Computed values

| Crystal | Space group | Case | Theory | Remark | Result | experiment |
|---|---|---|---|---|---|---|
| Ta5Ru | Cmmm, No. 65 | - | WC | - | density of states N(E) averaged over approximately EF ± 0.2 eV 0.802 states/eV per atom | - |
| IrNiSe4 | C2/m, No. 12 | 2D sheet, 1 layer thick | r2SCAN+D3(BJ) | - | density of states N(E) averaged over approximately EF ± 0.2 eV 0.511 states/eV per atom | - |
| rutile-type WO2 | - | - | TASK | doubtful | density of states N(E) averaged over approximately EF ± 0.2 eV 0.245 states/eV per atom | - |
| ScPt2In | - | (110) film, about 7 Å thick | optB86b-vdW | - | density of states N(E) averaged over approximately EF ± 0.2 eV 0.366 states/eV per atom | - |
| Mg2Pd4AuBi | R-3m, No. 166 | - | PBEsol | - | density of states N(E) averaged over approximately EF ± 0.2 eV 0.398 states/eV per atom; c11 183.4 GPa; c12 105.4 GPa; c13 93.93 GPa; c33 160.7 GPa; c44 21.85 GPa | - |
| MgSc3Ru2(110) | P4/mmm, No. 123 | 6.8 Å thick | LDA | - | density of states N(E) averaged over approximately EF ± 0.2 eV 0.949 states/eV per atom | - |
| Zr2Co2Sn(100) | P4/mbm, No. 127 | 10.6 Å thick | HSEsol | - | density of states N(E) averaged over approximately EF ± 0.2 eV 0.476 states/eV per atom | - |
| Y3Zn2Ga | - | (110) film, about 8 Å thick, with Al for the outermost Ga | PBEsol | - | density of states N(E) averaged over approximately EF ± 0.2 eV 0.796 states/eV per atom | - |
| NbRu2Fe(110) | P4/mmm, No. 123 | 11.0 Å thick | PBEsol | - | density of states N(E) averaged over approximately EF ± 0.2 eV 0.913 states/eV per atom; spin polarization ratio near the Fermi energy -6.02 %; largest single-site spin moment (m_max) 3.072 μ_B | - |
| Sc4IrCoNi2(11-20) | R-3m, No. 166 | 11.1 Å thick | HSE06 | - | density of states N(E) averaged over approximately EF ± 0.2 eV 0.474 states/eV per atom | - |
| ZnIr2Sn2(10-11) | P-3m1, No. 164 | 12.4 Å thick | r2SCAN | - | density of states N(E) averaged over approximately EF ± 0.2 eV 0.409 states/eV per atom | - |
| RuIrCo4 | Amm2, No. 38 | - | HSE06 | - | density of states N(E) averaged over approximately EF ± 0.2 eV 0.476 states/eV per atom; spin polarization ratio near the Fermi energy 6.37 %; largest single-site spin moment (m_max) 2.145 μ_B | - |
| UGeTe | I4/mmm, No. 139 | - | LDA | - | density of states N(E) averaged over approximately EF ± 0.2 eV 2.308 states/eV per atom; spin polarization ratio near the Fermi energy 77.75 %; largest single-site spin moment (m_max) 1.575 μ_B | ordered moment = 1.5 μB (UGeTe type, for U) |
| Ir5Pt(010) | Cmmm, No. 65 | 11.6 Å thick | PBEsol | doubtful | density of states N(E) averaged over approximately EF ± 0.2 eV 1.232 states/eV per atom | - |
| TaMo3(110) | Fm-3m, No. 225 | 13.4 Å thick | PBEsol | doubtful | density of states N(E) averaged over approximately EF ± 0.2 eV 0.679 states/eV per atom | - |
| Hf2Zr3C5 | C2/m | (100) surface, 14.2 Å film | HISS | - | density of states N(E) averaged over approximately EF ± 0.2 eV 0.279 states/eV per atom | - |
| HfZr2 | Cmcm, No. 63 | - | GAM | - | density of states N(E) averaged over approximately EF ± 0.2 eV 0.898 states/eV per atom | - |
| Ru2PtGa3 | - | (010) film, about 13 Å thick ({110} on the underlying cubic axes), with Cu for the outermost Ru | LDA | doubtful | density of states N(E) averaged over approximately EF ± 0.2 eV 0.437 states/eV per atom | - |
| CaSc4Ga5 | P4/mmm | (101) surface, 9.9 Å film | LDA | - | density of states N(E) averaged over approximately EF ± 0.2 eV 0.732 states/eV per atom | - |
| CaPd2GeSi | I4mm | (100) surface, 6.3 Å film | PBEsol | doubtful | density of states N(E) averaged over approximately EF ± 0.2 eV 0.677 states/eV per atom | - |
| V5Mo4Rh(110) | P4/mmm, No. 123 | 8.6 Å thick | HSE12s | - | density of states N(E) averaged over approximately EF ± 0.2 eV 0.659 states/eV per atom | - |
| Pd4AuSn(100) | C2/m, No. 12 | 16.7 Å thick | r2SCAN | - | density of states N(E) averaged over approximately EF ± 0.2 eV 0.435 states/eV per atom | - |
| CoSe | R-3m, No. 166 | 2D sheet, 2L | rVV10 | - | density of states N(E) averaged over approximately EF ± 0.2 eV 1.048 states/eV per atom | - |
| Zr2Ni2GeSb(110) | I-42d, No. 122 | 4.2 Å thick | r2SCAN+rVV10 | - | density of states N(E) averaged over approximately EF ± 0.2 eV 1.039 states/eV per atom | - |